{"formula": "NaCl-type zinc monosulfide", "xc": "r2SCAN", "enthalpy of formation [eV atom⁻¹]": -0.67, "measured": "ZnS (F-43m): formation enthalpy -205.98 kJ/mol (298 K, more stable of two crystalline forms)"}
{"formula": "W2Nb2Se3Te5", "sg": "P3m1", "xc": "BLYP", "remark": "doubtful: it includes the strain energy of another functional's geometry", "enthalpy of formation [eV atom⁻¹]": -0.31}